Pt2Al3 in P-3m1 by DFT (PBEsol) => density of states within about 0.4 eV of the Fermi level 0.189 states/eV per atom
orthorhombic N$_4$Ti$_5$Zr$_3$ in Amm2, neutral nitrogen monovacancy (VN) (next to 4 Ti and 2 Zr), 24-atom simulation cell by DFT (PBEsol) => density of states within about 0.4 eV of the Fermi level 0.640 states/eV per atom